Relaxed structures from a DFT study of Ru at the Σ9 (114)[1-10] symmetric tilt grain boundary in fcc Ir

They can include metastable forms and reference structures, such as a clean host or a free molecule. Learned potentials proposed many of the starting structures, and made any amorphous part.

A periodic cell (Ir199Ru), relaxed in r2SCAN with the first 36 atoms held:
200
Lattice="10.8752 0 0 5.4376 11.5349 0 0 0 23.2829" pbc="T T T"
Ir 4.758 9.458 0.509
Ir 7.477 9.458 0.509
Ir 10.196 9.458 0.509
Ir 12.914 9.458 0.509
Ir 3.399 4.571 0.567
Ir 6.117 4.571 0.567
Ir 8.836 4.571 0.567
Ir 11.555 4.571 0.567
Ir 0.68 0.226 0.78
Ir 3.399 0.226 0.78
Ir 6.117 0.226 0.78
Ir 8.836 0.226 0.78
Ir 6.117 7.232 1.702
Ir 8.836 7.232 1.702
Ir 11.555 7.232 1.702
Ir 14.274 7.232 1.702
Ir 2.039 2.496 1.785
Ir 4.758 2.496 1.785
Ir 7.477 2.496 1.785
Ir 10.196 2.496 1.785
Ir 4.758 4.405 21.476
Ir 7.477 4.405 21.476
Ir 10.196 4.405 21.476
Ir 12.914 4.405 21.476
Ir 6.117 8.802 21.663
Ir 8.836 8.802 21.663
Ir 11.555 8.802 21.663
Ir 14.274 8.802 21.663
Ir 2.039 1.825 22.407
Ir 4.758 1.825 22.407
Ir 7.477 1.825 22.407
Ir 10.196 1.825 22.407
Ir 4.758 6.691 22.827
Ir 7.477 6.691 22.827
Ir 10.196 6.691 22.827
Ir 12.914 6.691 22.827
Ir 6.118 9.696 2.722
Ir 8.837 9.696 2.723
Ir 11.556 9.696 2.723
Ir 14.275 9.696 2.723
Ir 4.759 5.19 2.883
Ir 7.478 5.19 2.883
Ir 10.197 5.19 2.883
Ir 12.915 5.19 2.883
Ir 0.679 0.718 3.386
Ir 3.398 0.719 3.385
Ir 6.117 0.719 3.386
Ir 8.835 0.719 3.385
Ir 4.758 7.769 3.961
Ir 7.478 7.769 3.961
Ir 10.196 7.769 3.961
Ir 12.915 7.769 3.961
Ir 3.4 3.272 4.18
Ir 6.119 3.272 4.179
Ir 8.837 3.272 4.18
Ir 11.556 3.272 4.18
Ir 7.478 10.382 4.891
Ir 10.196 10.381 4.891
Ir 12.916 10.382 4.891
Ir 15.635 10.382 4.891
Ir 3.399 5.843 5.206
Ir 6.118 5.843 5.206
Ir 8.837 5.843 5.206
Ir 11.556 5.843 5.206
Ir 2.041 1.369 5.622
Ir 4.76 1.369 5.622
Ir 7.479 1.369 5.622
Ir 10.198 1.369 5.622
Ir 6.119 8.445 6.212
Ir 8.837 8.446 6.211
Ir 11.556 8.446 6.211
Ir 14.276 8.446 6.211
Ir 2.039 3.896 6.46
Ir 4.758 3.896 6.459
Ir 7.477 3.896 6.459
Ir 10.195 3.896 6.459
Ir 6.119 10.974 7.142
Ir 8.837 10.974 7.142
Ir 11.557 10.974 7.141
Ir 14.276 10.974 7.142
Ir 4.759 6.525 7.491
Ir 7.478 6.525 7.491
Ir 10.197 6.525 7.492
Ir 12.915 6.525 7.492
Ir 3.399 1.958 7.904
Ir 6.118 1.958 7.903
Ir 8.837 1.958 7.904
Ir 11.555 1.958 7.904
Ir 4.759 9.049 8.522
Ir 7.477 9.048 8.522
Ir 10.196 9.048 8.52
Ir 12.916 9.048 8.521
Ir 3.399 4.583 8.635
Ir 6.118 4.581 8.635
Ir 8.836 4.583 8.635
Ir 11.555 4.582 8.634
Ir 4.76 0.098 9.444
Ir 7.481 0.098 9.444
Ir 2.041 0.102 9.454
Ir 10.201 0.102 9.454
Ir 3.399 7.132 9.837
Ir 6.119 7.13 9.836
Ir 8.838 7.132 9.837
Ir 11.556 7.136 9.835
Ir 2.033 2.737 10.023
Ir 4.758 2.735 10.02
Ir 7.478 2.735 10.02
Ir 10.203 2.738 10.023
Ir 6.12 9.706 10.771
Ir 8.837 9.709 10.774
Ir 11.558 9.711 10.769
Ir 14.278 9.709 10.774
Ir 3.397 4.845 11.184
Ir 6.118 4.843 11.185
Ir 8.839 4.845 11.184
Ir 11.556 4.843 11.185
Ir 3.393 2.09 12.149
Ir 8.842 2.089 12.149
Ru 11.555 2.077 12.136
Ir 6.118 2.092 12.15
Ir 4.758 6.964 12.209
Ir 7.478 6.964 12.209
Ir 10.198 6.961 12.21
Ir 12.913 6.96 12.21
Ir 7.469 11.331 12.413
Ir 10.195 11.315 12.418
Ir 12.919 11.315 12.418
Ir 15.646 11.331 12.413
Ir 2.035 4.292 13.339
Ir 4.758 4.303 13.344
Ir 7.479 4.303 13.344
Ir 10.202 4.292 13.339
Ir 6.118 9.046 13.424
Ir 8.842 9.028 13.438
Ir 11.556 9.044 13.425
Ir 14.27 9.028 13.438
Ir 2.03 1.836 14.352
Ir 4.756 1.836 14.359
Ir 7.478 1.836 14.359
Ir 10.204 1.836 14.352
Ir 3.4 6.349 14.524
Ir 6.118 6.347 14.523
Ir 8.836 6.349 14.524
Ir 11.556 6.341 14.524
Ir 7.478 10.818 15.022
Ir 10.195 10.817 15.024
Ir 12.916 10.817 15.024
Ir 15.634 10.818 15.022
Ir 3.397 3.762 15.598
Ir 6.117 3.763 15.599
Ir 8.838 3.762 15.598
Ir 11.555 3.761 15.598
Ir 4.758 8.265 15.819
Ir 7.477 8.265 15.819
Ir 10.197 8.263 15.821
Ir 12.914 8.263 15.821
Ir 0.68 1.154 16.529
Ir 3.399 1.154 16.53
Ir 6.117 1.156 16.529
Ir 8.836 1.154 16.53
Ir 4.758 5.69 16.843
Ir 7.478 5.69 16.843
Ir 10.196 5.69 16.843
Ir 12.915 5.69 16.843
Ir 6.118 10.164 17.259
Ir 8.837 10.165 17.261
Ir 11.556 10.166 17.262
Ir 14.275 10.165 17.261
Ir 2.039 3.091 17.851
Ir 4.758 3.092 17.851
Ir 7.477 3.092 17.851
Ir 10.196 3.091 17.851
Ir 6.117 7.637 18.099
Ir 8.836 7.637 18.099
Ir 11.555 7.638 18.1
Ir 14.273 7.637 18.099
Ir 2.039 0.562 18.778
Ir 4.757 0.562 18.777
Ir 7.478 0.562 18.777
Ir 10.196 0.561 18.778
Ir 3.399 5.013 19.13
Ir 6.117 5.013 19.13
Ir 8.836 5.013 19.13
Ir 11.555 5.013 19.129
Ir 4.758 9.577 19.542
Ir 7.477 9.577 19.543
Ir 10.196 9.578 19.543
Ir 12.915 9.578 19.543
Ir 3.398 2.489 20.16
Ir 6.117 2.489 20.16
Ir 8.835 2.489 20.16
Ir 11.554 2.489 20.16
Ir 4.757 6.954 20.277
Ir 7.476 6.954 20.277
Ir 10.195 6.954 20.277
Ir 12.914 6.954 20.277
Ir 6.117 11.436 21.08
Ir 8.836 11.437 21.081
Ir 11.555 11.437 21.078
Ir 14.274 11.437 21.08

A periodic cell (Ir199Ru), relaxed in r2SCAN with the first 36 atoms held:
200
Lattice="10.8752 0 0 5.4376 11.5349 0 0 0 23.2829" pbc="T T T"
Ir 4.758 9.458 0.509
Ir 7.477 9.458 0.509
Ir 10.196 9.458 0.509
Ir 12.914 9.458 0.509
Ir 3.399 4.571 0.567
Ir 6.117 4.571 0.567
Ir 8.836 4.571 0.567
Ir 11.555 4.571 0.567
Ir 0.68 0.226 0.78
Ir 3.399 0.226 0.78
Ir 6.117 0.226 0.78
Ir 8.836 0.226 0.78
Ir 6.117 7.232 1.702
Ir 8.836 7.232 1.702
Ir 11.555 7.232 1.702
Ir 14.274 7.232 1.702
Ir 2.039 2.496 1.785
Ir 4.758 2.496 1.785
Ir 7.477 2.496 1.785
Ir 10.196 2.496 1.785
Ir 4.758 4.405 21.476
Ir 7.477 4.405 21.476
Ir 10.196 4.405 21.476
Ir 12.914 4.405 21.476
Ir 6.117 8.802 21.663
Ir 8.836 8.802 21.663
Ir 11.555 8.802 21.663
Ir 14.274 8.802 21.663
Ir 2.039 1.825 22.407
Ir 4.758 1.825 22.407
Ir 7.477 1.825 22.407
Ir 10.196 1.825 22.407
Ir 4.758 6.691 22.827
Ir 7.477 6.691 22.827
Ir 10.196 6.691 22.827
Ir 12.914 6.691 22.827
Ir 6.118 9.694 2.722
Ir 8.838 9.694 2.722
Ir 11.556 9.694 2.722
Ir 14.275 9.694 2.722
Ir 4.759 5.19 2.883
Ir 7.478 5.19 2.883
Ir 10.197 5.189 2.884
Ir 12.915 5.189 2.884
Ir 0.679 0.717 3.388
Ir 3.397 0.717 3.385
Ir 6.117 0.717 3.385
Ir 8.836 0.717 3.385
Ir 4.758 7.767 3.961
Ir 7.478 7.767 3.96
Ir 10.197 7.767 3.961
Ir 12.915 7.767 3.961
Ir 3.402 3.27 4.174
Ir 6.119 3.272 4.18
Ir 8.835 3.27 4.175
Ir 11.556 3.272 4.184
Ir 7.478 10.381 4.89
Ir 10.197 10.38 4.891
Ir 12.915 10.38 4.89
Ir 15.634 10.381 4.891
Ir 3.398 5.839 5.205
Ir 6.118 5.843 5.207
Ir 8.838 5.839 5.205
Ir 11.556 5.841 5.206
Ir 2.041 1.371 5.621
Ir 4.759 1.37 5.621
Ir 7.48 1.37 5.62
Ir 10.198 1.371 5.621
Ir 6.119 8.442 6.209
Ir 8.836 8.445 6.208
Ir 11.556 8.441 6.211
Ir 14.276 8.445 6.207
Ir 2.03 3.898 6.476
Ir 4.755 3.895 6.459
Ir 7.48 3.895 6.459
Ir 10.205 3.898 6.476
Ir 6.119 10.97 7.139
Ir 8.837 10.972 7.14
Ir 11.557 10.971 7.139
Ir 14.276 10.972 7.14
Ir 4.757 6.52 7.49
Ir 7.48 6.52 7.49
Ir 10.204 6.512 7.497
Ir 12.909 6.513 7.497
Ir 3.398 1.958 7.903
Ir 6.118 1.957 7.901
Ir 8.838 1.958 7.903
Ir 11.555 1.971 7.903
Ir 4.758 9.044 8.518
Ir 7.478 9.043 8.518
Ir 10.197 9.042 8.518
Ir 12.915 9.042 8.518
Ir 3.394 4.577 8.635
Ir 6.118 4.579 8.634
Ir 8.841 4.577 8.635
Ru 11.555 4.579 8.631
Ir 2.041 0.097 9.439
Ir 4.761 0.096 9.44
Ir 7.48 0.096 9.44
Ir 10.2 0.097 9.44
Ir 3.399 7.128 9.833
Ir 6.119 7.129 9.833
Ir 8.838 7.128 9.832
Ir 11.556 7.115 9.825
Ir 2.037 2.736 10.016
Ir 4.759 2.733 10.019
Ir 7.477 2.733 10.019
Ir 10.199 2.736 10.016
Ir 6.12 9.706 10.766
Ir 8.84 9.706 10.766
Ir 11.558 9.711 10.767
Ir 14.276 9.706 10.766
Ir 3.396 4.845 11.181
Ir 6.118 4.845 11.183
Ir 8.84 4.846 11.181
Ir 11.556 4.848 11.168
Ir 3.399 2.091 12.153
Ir 6.118 2.087 12.151
Ir 8.836 2.091 12.153
Ir 11.555 2.089 12.15
Ir 4.758 6.965 12.206
Ir 7.478 6.965 12.206
Ir 10.198 6.965 12.206
Ir 12.913 6.965 12.206
Ir 7.479 11.313 12.413
Ir 10.198 11.313 12.415
Ir 12.918 11.313 12.415
Ir 15.636 11.313 12.413
Ir 2.038 4.302 13.342
Ir 4.759 4.306 13.343
Ir 7.478 4.305 13.343
Ir 10.198 4.302 13.342
Ir 6.118 9.042 13.428
Ir 8.837 9.043 13.428
Ir 11.556 9.04 13.43
Ir 14.274 9.043 13.428
Ir 2.038 1.837 14.361
Ir 4.757 1.839 14.361
Ir 7.477 1.839 14.361
Ir 10.196 1.837 14.361
Ir 3.399 6.349 14.521
Ir 8.838 6.349 14.521
Ir 11.556 6.349 14.521
Ir 6.118 6.35 14.521
Ir 7.478 10.818 15.024
Ir 10.196 10.819 15.025
Ir 12.915 10.819 15.025
Ir 15.634 10.818 15.024
Ir 3.398 3.766 15.6
Ir 6.117 3.766 15.6
Ir 8.837 3.766 15.6
Ir 11.555 3.766 15.6
Ir 4.758 8.265 15.821
Ir 7.478 8.265 15.821
Ir 10.196 8.265 15.821
Ir 12.915 8.265 15.821
Ir 0.68 1.155 16.532
Ir 3.398 1.155 16.531
Ir 6.117 1.156 16.53
Ir 8.836 1.156 16.531
Ir 4.758 5.693 16.843
Ir 7.478 5.693 16.843
Ir 10.196 5.693 16.843
Ir 12.915 5.693 16.843
Ir 6.118 10.166 17.262
Ir 8.837 10.167 17.262
Ir 11.556 10.168 17.262
Ir 14.275 10.167 17.262
Ir 2.039 3.093 17.851
Ir 4.758 3.093 17.85
Ir 7.477 3.093 17.85
Ir 10.196 3.093 17.851
Ir 6.117 7.639 18.099
Ir 8.836 7.639 18.099
Ir 11.555 7.639 18.1
Ir 14.273 7.639 18.099
Ir 2.039 0.563 18.779
Ir 4.758 0.563 18.779
Ir 7.477 0.563 18.779
Ir 10.195 0.563 18.779
Ir 3.399 5.014 19.13
Ir 6.118 5.014 19.13
Ir 8.836 5.014 19.13
Ir 11.555 5.014 19.131
Ir 4.758 9.578 19.543
Ir 7.477 9.578 19.543
Ir 10.196 9.579 19.544
Ir 12.915 9.579 19.544
Ir 3.398 2.49 20.16
Ir 6.117 2.49 20.16
Ir 8.835 2.49 20.16
Ir 11.554 2.489 20.16
Ir 4.757 6.955 20.277
Ir 7.476 6.955 20.277
Ir 10.195 6.955 20.277
Ir 12.914 6.955 20.277
Ir 6.117 11.437 21.082
Ir 8.836 11.437 21.082
Ir 11.555 11.437 21.081
Ir 14.274 11.437 21.081

A periodic cell (Ir199Ru), relaxed in r2SCAN with the first 36 atoms held:
200
Lattice="10.8752 0 0 5.4376 11.5349 0 0 0 23.2829" pbc="T T T"
Ir 4.758 9.458 0.509
Ir 7.477 9.458 0.509
Ir 10.196 9.458 0.509
Ir 12.914 9.458 0.509
Ir 3.399 4.571 0.567
Ir 6.117 4.571 0.567
Ir 8.836 4.571 0.567
Ir 11.555 4.571 0.567
Ir 0.68 0.226 0.78
Ir 3.399 0.226 0.78
Ir 6.117 0.226 0.78
Ir 8.836 0.226 0.78
Ir 6.117 7.232 1.702
Ir 8.836 7.232 1.702
Ir 11.555 7.232 1.702
Ir 14.274 7.232 1.702
Ir 2.039 2.496 1.785
Ir 4.758 2.496 1.785
Ir 7.477 2.496 1.785
Ir 10.196 2.496 1.785
Ir 4.758 4.405 21.476
Ir 7.477 4.405 21.476
Ir 10.196 4.405 21.476
Ir 12.914 4.405 21.476
Ir 6.117 8.802 21.663
Ir 8.836 8.802 21.663
Ir 11.555 8.802 21.663
Ir 14.274 8.802 21.663
Ir 2.039 1.825 22.407
Ir 4.758 1.825 22.407
Ir 7.477 1.825 22.407
Ir 10.196 1.825 22.407
Ir 4.758 6.691 22.827
Ir 7.477 6.691 22.827
Ir 10.196 6.691 22.827
Ir 12.914 6.691 22.827
Ir 6.118 9.694 2.722
Ir 8.837 9.694 2.722
Ir 11.556 9.694 2.722
Ir 14.275 9.694 2.722
Ir 4.759 5.188 2.883
Ir 7.478 5.188 2.883
Ir 10.196 5.188 2.882
Ir 12.916 5.188 2.883
Ir 0.679 0.717 3.385
Ir 3.398 0.717 3.385
Ir 6.117 0.717 3.385
Ir 8.835 0.717 3.385
Ir 4.758 7.767 3.961
Ir 7.477 7.767 3.961
Ir 10.196 7.767 3.961
Ir 12.915 7.767 3.961
Ir 3.4 3.27 4.179
Ir 6.119 3.27 4.179
Ir 8.837 3.27 4.179
Ir 11.556 3.27 4.179
Ir 7.478 10.379 4.89
Ir 10.197 10.379 4.891
Ir 12.915 10.379 4.89
Ir 15.634 10.379 4.89
Ir 3.399 5.841 5.206
Ir 6.118 5.842 5.207
Ir 8.837 5.841 5.205
Ir 11.556 5.84 5.205
Ir 2.041 1.366 5.622
Ir 4.76 1.367 5.622
Ir 7.479 1.367 5.622
Ir 10.198 1.367 5.622
Ir 6.119 8.443 6.21
Ir 8.838 8.442 6.21
Ir 11.556 8.442 6.21
Ir 14.275 8.442 6.21
Ir 2.039 3.893 6.459
Ir 4.758 3.893 6.459
Ir 7.477 3.893 6.459
Ir 10.195 3.893 6.459
Ir 6.119 10.97 7.139
Ir 8.838 10.97 7.139
Ir 11.557 10.969 7.14
Ir 14.275 10.97 7.139
Ir 4.759 6.521 7.491
Ir 7.478 6.521 7.491
Ir 10.197 6.52 7.491
Ir 12.915 6.52 7.491
Ir 3.399 1.954 7.903
Ir 6.118 1.954 7.903
Ir 8.836 1.954 7.903
Ir 11.555 1.955 7.904
Ir 4.759 9.044 8.52
Ir 7.477 9.044 8.52
Ir 10.197 9.041 8.522
Ir 12.915 9.042 8.522
Ir 3.398 4.577 8.635
Ir 6.118 4.577 8.635
Ir 8.836 4.577 8.635
Ir 11.555 4.577 8.635
Ir 2.042 0.093 9.441
Ir 4.762 0.092 9.441
Ir 7.479 0.092 9.441
Ir 10.199 0.093 9.441
Ir 3.401 7.126 9.831
Ir 6.118 7.129 9.836
Ir 8.836 7.126 9.831
Ir 11.556 7.13 9.84
Ir 2.041 2.731 10.022
Ir 4.759 2.731 10.022
Ir 7.477 2.732 10.022
Ir 10.195 2.731 10.022
Ir 6.12 9.703 10.769
Ir 8.839 9.702 10.769
Ir 11.558 9.7 10.775
Ir 14.276 9.702 10.769
Ir 3.4 4.843 11.183
Ir 6.118 4.845 11.183
Ir 8.837 4.843 11.183
Ir 11.556 4.843 11.183
Ir 3.401 2.067 12.149
Ir 8.834 2.067 12.149
Ir 6.117 2.075 12.152
Ir 11.555 2.082 12.152
Ir 10.201 6.949 12.226
Ir 12.91 6.949 12.226
Ir 4.757 6.963 12.209
Ir 7.479 6.962 12.21
Ir 7.478 11.305 12.42
Ir 10.197 11.302 12.42
Ir 12.918 11.302 12.419
Ir 15.636 11.305 12.42
Ir 2.037 4.316 13.346
Ir 4.758 4.306 13.343
Ir 7.479 4.306 13.343
Ir 10.2 4.316 13.346
Ir 6.118 9.034 13.435
Ir 8.84 9.036 13.431
Ir 14.272 9.036 13.431
Ir 11.556 9.02 13.452
Ir 2.038 1.845 14.363
Ir 4.756 1.843 14.362
Ir 7.477 1.842 14.362
Ir 10.196 1.845 14.363
Ir 3.391 6.349 14.526
Ir 6.118 6.348 14.524
Ir 8.846 6.349 14.525
Ru 11.556 6.341 14.531
Ir 7.478 10.819 15.027
Ir 10.196 10.818 15.028
Ir 12.916 10.818 15.028
Ir 15.634 10.819 15.027
Ir 3.397 3.771 15.6
Ir 6.117 3.77 15.6
Ir 8.837 3.771 15.6
Ir 11.555 3.783 15.593
Ir 4.756 8.265 15.822
Ir 7.48 8.265 15.822
Ir 10.203 8.259 15.815
Ir 12.908 8.259 15.815
Ir 0.68 1.152 16.53
Ir 3.398 1.158 16.53
Ir 6.117 1.155 16.53
Ir 8.836 1.158 16.53
Ir 4.758 5.696 16.846
Ir 7.478 5.695 16.846
Ir 10.199 5.7 16.835
Ir 12.912 5.7 16.836
Ir 6.118 10.165 17.263
Ir 8.835 10.173 17.267
Ir 11.556 10.166 17.262
Ir 14.277 10.172 17.267
Ir 2.038 3.097 17.848
Ir 10.197 3.096 17.848
Ir 4.757 3.095 17.851
Ir 7.478 3.095 17.851
Ir 6.117 7.642 18.1
Ir 8.837 7.641 18.1
Ir 11.555 7.64 18.099
Ir 14.272 7.641 18.1
Ir 2.039 0.564 18.778
Ir 4.758 0.564 18.779
Ir 7.476 0.564 18.779
Ir 10.195 0.564 18.779
Ir 3.4 5.013 19.136
Ir 6.118 5.014 19.131
Ir 8.835 5.013 19.136
Ir 11.555 5.016 19.127
Ir 4.758 9.58 19.545
Ir 7.477 9.579 19.545
Ir 10.196 9.579 19.544
Ir 12.915 9.579 19.544
Ir 3.397 2.49 20.159
Ir 6.116 2.49 20.16
Ir 8.836 2.49 20.159
Ir 11.554 2.49 20.157
Ir 4.757 6.955 20.278
Ir 7.476 6.956 20.278
Ir 10.195 6.955 20.277
Ir 12.913 6.955 20.277
Ir 6.117 11.438 21.082
Ir 8.836 11.437 21.083
Ir 11.555 11.437 21.081
Ir 14.274 11.437 21.082

A slab (Ir199Ru), relaxed in r2SCAN with the first 36 atoms held:
200
Lattice="10.8752 0 0 5.4376 11.5349 0 0 0 35.73" pbc="T T F"
Ir 2.04 4.224 15.573
Ir 4.759 4.224 15.573
Ir 7.477 4.224 15.573
Ir 10.196 4.224 15.573
Ir 6.118 8.422 16.151
Ir 8.837 8.422 16.151
Ir 11.555 8.422 16.151
Ir 14.274 8.422 16.151
Ir 2.04 1.862 16.715
Ir 4.759 1.862 16.715
Ir 7.477 1.862 16.715
Ir 10.196 1.862 16.715
Ir 4.759 6.303 17.214
Ir 7.477 6.303 17.214
Ir 10.196 6.303 17.214
Ir 12.915 6.303 17.214
Ir 4.759 9.906 17.844
Ir 7.477 9.906 17.844
Ir 10.196 9.906 17.844
Ir 12.915 9.906 17.844
Ir 3.399 4.138 17.882
Ir 6.118 4.138 17.882
Ir 8.837 4.138 17.882
Ir 11.555 4.138 17.882
Ir 0.68 0.536 18.513
Ir 3.399 0.536 18.513
Ir 6.118 0.536 18.513
Ir 8.837 0.536 18.513
Ir 6.118 7.629 19.012
Ir 8.837 7.629 19.012
Ir 11.555 7.629 19.012
Ir 14.274 7.629 19.012
Ir 2.04 2.655 19.575
Ir 4.759 2.655 19.575
Ir 7.477 2.655 19.575
Ir 10.196 2.655 19.575
Ir 3.401 1.842 6.499
Ir 6.12 1.842 6.499
Ir 8.838 1.842 6.499
Ir 11.557 1.842 6.499
Ir 7.48 11.047 7.016
Ir 10.199 11.047 7.016
Ir 12.917 11.047 7.016
Ir 15.636 11.047 7.016
Ir 2.042 4.011 7.608
Ir 4.76 4.011 7.608
Ir 7.479 4.011 7.608
Ir 10.198 4.011 7.608
Ir 6.119 8.862 7.997
Ir 8.838 8.862 7.997
Ir 11.557 8.862 7.997
Ir 14.276 8.862 7.997
Ir 2.041 1.548 8.662
Ir 4.759 1.547 8.662
Ir 7.478 1.547 8.662
Ir 10.197 1.547 8.662
Ir 3.401 6.06 8.78
Ir 6.12 6.06 8.78
Ir 8.839 6.06 8.78
Ir 11.558 6.06 8.78
Ir 7.479 10.556 9.517
Ir 10.198 10.556 9.517
Ir 12.917 10.556 9.517
Ir 15.635 10.556 9.517
Ir 3.4 3.507 9.859
Ir 6.119 3.507 9.859
Ir 8.838 3.507 9.859
Ir 11.556 3.507 9.859
Ir 4.759 7.958 10.163
Ir 7.478 7.958 10.163
Ir 10.196 7.958 10.163
Ir 12.915 7.958 10.163
Ir 0.681 0.902 10.874
Ir 3.4 0.902 10.874
Ir 6.119 0.902 10.874
Ir 8.838 0.902 10.874
Ir 4.759 5.462 11.094
Ir 7.478 5.462 11.094
Ir 10.196 5.462 11.094
Ir 12.915 5.462 11.094
Ir 6.119 9.915 11.723
Ir 8.838 9.915 11.723
Ir 11.556 9.915 11.723
Ir 14.275 9.915 11.723
Ir 2.041 2.855 12.109
Ir 4.759 2.855 12.109
Ir 7.478 2.855 12.109
Ir 10.197 2.855 12.109
Ir 6.119 7.39 12.469
Ir 8.838 7.39 12.469
Ir 11.556 7.39 12.469
Ir 14.275 7.39 12.469
Ir 2.041 0.29 13.168
Ir 4.76 0.29 13.168
Ir 7.478 0.29 13.168
Ir 10.197 0.29 13.168
Ir 3.399 4.801 13.339
Ir 6.118 4.801 13.339
Ir 8.837 4.801 13.339
Ir 11.556 4.801 13.339
Ir 4.759 9.323 14.005
Ir 7.478 9.324 14.005
Ir 10.197 9.323 14.005
Ir 12.916 9.323 14.005
Ir 3.4 2.228 14.401
Ir 6.119 2.228 14.401
Ir 8.837 2.228 14.401
Ir 11.556 2.228 14.401
Ir 4.759 6.699 14.641
Ir 7.478 6.699 14.641
Ir 10.196 6.699 14.641
Ir 12.915 6.699 14.641
Ir 6.117 11.208 15.566
Ir 8.836 11.208 15.566
Ir 11.555 11.208 15.566
Ir 14.274 11.208 15.567
Ir 4.757 5.439 20.159
Ir 7.477 5.44 20.158
Ir 10.196 5.439 20.159
Ir 12.914 5.438 20.167
Ir 6.118 9.987 20.154
Ir 8.836 9.987 20.154
Ir 11.555 9.986 20.154
Ir 14.274 9.986 20.154
Ir 0.681 0.929 21.084
Ir 3.399 0.929 21.084
Ir 6.118 0.93 21.085
Ir 8.837 0.93 21.085
Ir 4.76 7.992 21.322
Ir 7.478 7.994 21.328
Ir 10.195 7.992 21.322
Ir 12.915 7.995 21.33
Ir 3.4 3.554 21.723
Ir 6.119 3.555 21.722
Ir 8.837 3.555 21.722
Ir 11.555 3.554 21.723
Ir 7.477 10.567 22.388
Ir 10.197 10.566 22.386
Ir 12.915 10.566 22.387
Ir 15.632 10.566 22.386
Ir 3.399 6.057 22.561
Ir 6.118 6.056 22.559
Ir 8.838 6.056 22.559
Ir 11.557 6.056 22.56
Ir 2.04 1.62 23.257
Ir 4.758 1.624 23.254
Ir 7.478 1.619 23.259
Ir 10.197 1.624 23.254
Ir 6.117 8.623 23.619
Ir 8.839 8.623 23.619
Ir 11.563 8.626 23.627
Ir 14.268 8.626 23.627
Ir 2.04 4.142 24.006
Ir 4.758 4.147 24.004
Ir 7.478 4.144 24.005
Ir 10.197 4.147 24.004
Ir 6.116 11.226 24.631
Ir 8.839 11.226 24.631
Ir 11.561 11.219 24.632
Ir 14.269 11.218 24.632
Ir 4.758 6.67 24.851
Ir 7.478 6.67 24.851
Ir 10.199 6.67 24.851
Ir 12.916 6.679 24.854
Ir 3.4 2.187 25.565
Ir 6.119 2.185 25.565
Ir 8.835 2.185 25.565
Ir 11.554 2.187 25.565
Ir 4.745 9.272 25.867
Ir 7.478 9.272 25.866
Ir 10.21 9.272 25.867
Ru 12.916 9.272 25.887
Ir 3.399 4.788 26.209
Ir 6.118 4.788 26.207
Ir 8.839 4.788 26.207
Ir 11.558 4.788 26.209
Ir 2.042 0.284 26.942
Ir 4.764 0.285 26.942
Ir 7.479 0.263 26.926
Ir 10.194 0.285 26.943
Ir 6.117 7.314 27.062
Ir 8.839 7.314 27.062
Ir 11.557 7.318 27.057
Ir 14.274 7.318 27.057
Ir 2.041 3.093 27.727
Ir 4.762 3.094 27.727
Ir 7.479 3.108 27.732
Ir 10.195 3.094 27.727
Ir 6.121 9.771 28.116
Ir 8.837 9.771 28.117
Ir 11.566 9.771 28.112
Ir 14.267 9.771 28.112
Ir 3.397 5.279 28.711
Ir 6.118 5.279 28.71
Ir 8.841 5.279 28.71
Ir 11.561 5.279 28.711
Ir 4.76 7.603 29.226
Ir 7.479 7.61 29.225
Ir 10.197 7.604 29.226
Ir 12.916 7.607 29.224
